Computed values

* Pb3CdTe4 (#47), under biaxial strain of +2% in the (001) plane: DFT (PBEsol) (remark: without LO-TO splitting) maximum zone-center phonon frequency (no LO-TO splitting) 113 1/cm